We ran HSE06 on r²SCAN geometries on heavily silicon-doped AlSb (F-43m, 1.1×10²¹ dopant atoms/cm³ on 6.25% of the antimony sites) (periodic doping, neutral charge state, lattice vectors held at pristine r2SCAN+rVV10 values, SOC off) (remark: not checked against measurements) and found that its Fermi energy below the valence band edge for jellium doping of the pure host to the same hole density is 0.280 eV. When the O atom (of those within 4 Å) whose 1s level changes most at an O vacancy (charge 0) in non-crystalline Ga-Zn oxide of metal composition Ga:Zn = 1:2 is calculated with LAK with a full core hole on r²SCAN geometries (remark: such values missed their lab check; a learned potential made the glass; some sites include a lasting rearrangement of the glass), the site-averaged oxygen K-edge X-ray absorption centroid shift (28 sites, each referenced to the same atom without the defect) is 0.00 eV, the first-moment (centroid) shift ΔE of the O K-edge absorption versus the same atom in the defect-free host, lowest of 28 sites is -0.36 eV, the O K-edge absorption centroid shift relative to the same atom without the defect, maximum over 28 sites is 0.41 eV, the 1σ width of the distribution of O K-edge absorption centroid shifts over 28 sites is 0.16 eV, the shift in the centre of gravity of the O K-edge absorption with respect to the same atom in the absence of the defect, mean across the 6 sites with 2 Ga and 1 Zn bonded neighbours is -0.03 eV and the shift in the centre of gravity of the O K-edge absorption with respect to the same atom in the absence of the defect, mean across the 5 sites with 1 Ga and 2 Zn bonded neighbours is 0.14 eV. When Ge on a lattice site next to Au on a lattice site in Si (charge 0, spin 3/2, about C3v symmetry, nucleus: Si with 4 Si at 2.35 to 2.36 Å, 6.02 Å from the atom with the most spin, mean of 3 alike) is calculated with HSE06 (remark: the ground state is unsure; the isotropic part lacks core polarization), the smallest-magnitude principal value of the ²⁹Si hyperfine tensor is -5.42 MHz, the ²⁹Si principal hyperfine coupling constant (intermediate in magnitude) is -5.59 MHz and the largest-magnitude principal component of A(²⁹Si) is -9.92 MHz. We ran rev-vdW-DF2 on dissociation of adsorbed Si2Cl6 into 2 adsorbed SiCl3 on the Si-terminated TaSi2(10-12) surface precovered with 15.7 F per nm² (supercell area of 1.53 nm²) (remark: the layer has a lower arrangement that the search missed; the barrier may be far too high, as the path may not begin at the reactant's lowest pose; the surface itself rearranges; counts from the reactant's rearranged layer; the top may be too high, as its layer is in a higher form than the reactant's; the search may have missed a lower arrangement of the layer; may include a further rebuilding of the surface; further bonds break past the saddle) and found that its Si–Si separation in the transition state of the bond undergoing scission is 3.03 Å, its magnitude of the imaginary vibrational wavenumber at the saddle point, slab kept rigid is 82 cm^-1, its Bader charge on the adsorbate in the transition state (net) is -0.41 e and its zero-point energy contribution to the forward activation barrier is -0.05 eV. We ran PBEsol (partly with r²SCAN force constants) + T-matrix and Boltzmann transport on Li on Ga's site in wurtzite GaN (space group P63mc) (neutral, 2 unpaired electrons, averaged over directions) (remark: the same calculation in r2SCAN missed its lab check; leaves out scattering by the defect's spin or reorientation; the change in the bonds probably reaches beyond the atoms calculated; rough, as it's largely extrapolated to long waves; from a small supercell, whose images affect the defect strongly; sensitive to a small gap between the defect's levels) and found that its κ_lat(300 K) at a defect concentration of 1×10²¹ cm⁻³ is 28.9 W/m·K. When a Ga atom (neighbours O at 1.88, 1.90, 1.94 and 1.97 Å; H at 1.74 Å; nearest metal Ga at 2.93 Å; 1.74 Å from the defect) at an O vacancy holding two H (charge 0; as two H on metals; the missing O was bonded to 3 Ga; nearest metals Ga at 1.7 Å, Ga at 1.9 Å, Ga at 2.1 Å, Zn at 2.9 Å and Ga at 3.0 Å) in non-crystalline Ga-Zn oxide of metal composition Ga:Zn = 5:1 is calculated with HSE06 ΔSCF on r²SCAN geometries (remark: not checked against measurements; a learned potential made the glass), the Ga 2p core-level shift (CLS) from the mean Ga binding energy in the pristine film is -0.01 eV. When the removal of one surface atom as RhF3(g) on initially bare Rh(111), after adsorbing 5.4 F per nm² (0.75 nm² cell) is calculated with rev-vdW-DF2//r²SCAN+rVV10 (remark: not checked against measurements; an upper bound; its electronic state is in doubt; r2SCAN+rVV10's magnetism here may be an artefact), the lowest removal energy found among the sites, with any ligands supplied by the surface is 5.28 eV. When a Na interstitial defect in ordered Mg0.25Zn0.75Se (space group No. 215) (ordered alloy, chemical potentials referenced to the elemental phases) is calculated with HSE06 (remark: a lower state may be missing; not checked against measurements), the midgap formation energy is -0.19 eV, the favoured charge state with the Fermi energy at the middle of the band gap is 1 e and the defect formation energy at the valence band maximum (q = +1) is -1.51 eV. We ran HSE06 on Ca on Al's site next to F on O's site in alpha-Al2O3 (space group R-3c) (charge +2, spin 1, about C1 symmetry, nucleus: O with 4 Al at 1.88 to 2.15 Å and 1 O at 2.13 Å, with the most spin) and found that its PAW-sphere p spin population of the atom is 0.414 electrons. We ran HSE06 on r²SCAN geometries on an O atom (bonded to 4 Ga; 2.47 Å from the defect) at an O vacancy with one H 3.6 Å away (charge -1; as H on metal; the missing O was bonded to 1 In and 2 Ga; the metals nearest to the vacant site are In at 1.5 Å, Ga at 1.7 Å, In at 2.5 Å, Ga at 3.0 Å and Ga at 3.3 Å) in non-crystalline In-Ga oxide of metal composition In:Ga = 1:2 (remark: such values missed their lab check; a learned potential made the glass; metals trap two of the electrons, and in HSE06 such forms are almost never as stable as charge +1) and found that its C_Q(¹⁷O) is -3.58 MHz. We ran rev-vdW-DF2 on adsorbed SiH2Cl on Si-terminated Mo3Si(110) carrying 17.7 pre-adsorbed F per nm² (supercell area of 1.35 nm²) (remark: the surface itself rearranges) and found that its adsorbate net charge from Bader charge analysis is 0.25 e, its adsorption-induced work function shift Δφ is -0.32 eV and its highest harmonic wavenumber of the adsorbate is 2189 cm^-1. When a Ru atom (bonded to 4 O) of intact adsorbed RuO4 on bare (110) face of InP (surface coverage 0.68 nm⁻²) is calculated with HSE06 ΔSCF on r²SCAN+rVV10 geometries (remark: its lab check passed, but had no case like this; partly dissociated, with a bond stretched by over 18%; its calibration, in a metal, may not carry over; at best metastable, as a reacted form is lower; less sure, as electrons probably drifted into a level that the hole pulls down; less sure for a transition metal in a compound), the Ru 3d5/2 binding energy (referenced to the vacuum level of the adsorbate-free surface, calibrated to one measured line) is 287.41 eV. When HCOOH adsorption complex on hydroxylated rutile SnO2(110) (4.7 terminal OH/nm², 4.7 bridging OH/nm²) (undissociated, 0.78 molecules/nm²) is calculated with rev-vdW-DF2//r²SCAN+rVV10 (remark: not checked against measurements; depends on the slab's thickness), the ΔE_ads (negative means binding) is -0.64 eV. We ran LDA on rescaled PBEsol geometries on the A step (close-packed, with a square microfacet) on the Ti-ended (111) surface of TiN (space group Fm-3m) (unreconstructed, one layer high, from the vicinal (335) surface with terraces 9.5 Å wide, lowest-energy edge termination in PBEsol at midway chemical potentials, whose least coordinated atom is N with 3 neighbours, with 1.3 more N atoms per period than the crystal and its terraces would have) (remark: the same calculation in r2SCAN+rVV10 missed its lab check; the unreconstructed terrace may be unstable against steps) and found that its step formation energy per period at chemical potentials midway between the elemental limits is -651 meV, its step line energy at the midpoint of the chemical potential range bounded by the pure elements is -220.3 meV/Å, its formation energy per step period at the chemical potential of elemental titanium is 2253 meV and its formation energy per step period at the chemical potential of elemental nitrogen is -3556 meV. We ran ωB97X-D3(BJ) on the transition state of the gas-phase ligand exchange Cu(acac)2 + Al(C2H5)3 → Cu(C2H5)(acac) + Al(C2H5)2(acac) (doublet path, step 2 of 2; acac: acetylacetonate) and found that its absolute value of the imaginary frequency is 53 cm^-1, its bond length d_Cu–Al of the additional bond between the two reacting species is 2.53 Å, its order of the additional copper-aluminum bond between the two reacting species from Mayer analysis is 0.21, its Hirshfeld charge of the first reactant fragment is 0.20 e and its N_α − N_β on the first reactant fragment is 0.83. When a H interstitial defect next to a Mg atom occupying a Ga lattice site in AsGa (total spin moment of 1 μB in the -1 charge state and 0 μB in the -2 charge state, with a metastable structure in the -1 charge state) is calculated with HSE06 (remark: one charge is never the lowest (negative U); the pair isn't bound at some charges; depends on the cell's size; from an extrapolated curve; such barriers missed their lab check, and real ones can be far lower), the non-radiative electron-capture barrier by Marcus theory, starting from charge state -1 is 1.85 eV, the classical h⁺ capture barrier (CCD curve crossing, q_initial = -2) is 0.22 eV and the nonradiative hole capture barrier in the Marcus approximation, charge state -2 before capture is 0.08 eV.